DFT results

DFT-r2SCAN run on RbBa5Nb2Te10 (space group I422), (100) surface finished: surface energy = 0.3 J m-2
DFT-r2SCAN run on tetragonal CoNi6Ga (space group #123), (001) surface plane finished: surface energy = 2.1 J m-2
DFT-r2SCAN run on ZnAl2S4 (space group R32), (0001) surface finished: surface energy = 0.3 J m-2
DFT-r2SCAN run on orthorhombic Pr3Ni4As4 (space group #71), (015) surface plane, no spin finished: surface energy = 1.1 J m-2
DFT-r2SCAN run on cubic ThPt3 (space group #221), (111) surface plane finished: surface energy = 1.2 J m-2
DFT-PBEsol run on tetragonal VFe (space group #140), (102) surface plane finished: surface energy = 2.6 J m-2
DFT-r2SCAN run on Sr2CaSi2O7 (space group P-421m), (201) surface finished: surface energy = 1.0 J m-2
DFT-r2SCAN run on monoclinic Fe9Ge (space group #5), (100) surface plane, another cut finished: surface energy = 2.0 J m-2
r²SCAN+rVV10 run on rhombohedral NaCu3Te2 (space group #160), (01-12) surface plane (remark: may be polar) finished: surface energy = 0.4 J m-2
DFT-r2SCAN run on orthorhombic Ba5Ta2W2O13 (space group #63), (010) surface plane finished: surface energy = 0.5 J m-2
DFT-r2SCAN run on L12 Ni3Ge (space group Pm-3m), (221) surface finished: surface energy = 2.0 J m-2
DFT-r2SCAN run on orthorhombic Ti2Mn2FeAl (space group #63), (001) surface plane finished: surface energy = 1.9 J m-2
DFT-r2SCAN run on monoclinic antimony dioxide (space group #5), (101) surface plane (remark: may be polar) finished: surface energy = 0.5 J m-2
r²SCAN+rVV10 run on tetragonal AgMn2InTe4 (space group #121), (001) surface plane finished: surface energy = 0.5 J m-2
DFT-r2SCAN run on monoclinic TcAs4 (space group #15), (001) surface plane finished: surface energy = 0.7 J m-2
r²SCAN+U run on rhombohedral MnTe6O13 (space group #148), (12-32) surface plane finished: surface energy = 0.4 J m-2
DFT-r2SCAN run on tetragonal ZrFeCo4Al2 (space group #123), (112) surface plane finished: surface energy = 2.3 J m-2
DFT-r2SCAN run on trigonal La2Re3O9 (space group #165), (01-11) surface plane (remark: may be polar) finished: surface energy = 1.4 J m-2
r²SCAN+rVV10 run on hexagonal ScZrS2 (space group #194), (10-10) surface plane finished: surface energy = 1.4 J m-2
DFT-PBEsol run on tetragonal ScV4Pt5 (space group #83), (111) surface plane finished: surface energy = 2.6 J m-2
DFT-r2SCAN run on orthorhombic Nb5MoBiSb (space group #25), (112) surface plane finished: surface energy = 2.0 J m-2
r²SCAN+U+rVV10 run on delafossite copper indium oxide, (01-12) surface plane finished: surface energy = 1.0 J m-2
DFT-PBEsol run on monoclinic Nb8Mn12Be3Zn (space group #10), (100) surface plane, no spin finished: surface energy = 3.2 J m-2
DFT-r2SCAN run on tetragonal Cs3SI (space group #129), (102) surface plane finished: surface energy = 0.1 J m-2